{"compound": "ZnIn₂Te₂Se₂", "space_group": "No. 5", "method": "r2SCAN", "enthalpy of formation [eV per atom]": -0.6}
{"compound": "β-BaZn2As2", "space_group": "I4/mmm", "method": "mBEEF", "remark": "doubtful: it includes the strain energy of another functional's geometry", "enthalpy of formation [eV per atom]": -0.7}
{"compound": "AgTaSe3", "space_group": "Cmcm", "method": "r2SCAN", "enthalpy of formation [eV per atom]": -0.6}
{"compound": "Cd₃S₂Te", "space_group": "No. 119", "method": "LDA", "enthalpy of formation [eV per atom]": -0.6}
{"compound": "LaMnSi₂", "space_group": "No. 63", "method": "HSE06", "enthalpy of formation [eV per atom]": -0.6}
{"compound": "Ca₃PbF₈", "space_group": "No. 221", "method": "HSE06", "enthalpy of formation [eV per atom]": -3.6}
{"compound": "Ti₂Ni₃Al", "space_group": "No. 123", "method": "HSE06", "enthalpy of formation [eV per atom]": -0.4}
{"compound": "PdTeSe", "space_group": "No. 31", "method": "MACE-MPA-0 (machine-learned potential)", "enthalpy of formation [eV per atom]": -0.3}
{"compound": "Cd5MgSSe5", "space_group": "R3", "method": "r²SCAN+SOC", "remark": "doubtful: it includes the strain energy of another functional's geometry", "enthalpy of formation [eV per atom]": -0.9}
{"compound": "PNSe", "space_group": "No. 145", "method": "r²SCAN+D4", "enthalpy of formation [eV per atom]": 0.0}
{"compound": "In4Ga2Sb3As3", "space_group": "P3m1", "method": "LDA", "enthalpy of formation [eV per atom]": -0.1}
{"compound": "HfTaNb₇", "space_group": "No. 8", "method": "PET-OMat-S (machine-learned potential)", "enthalpy of formation [eV per atom]": 0.0}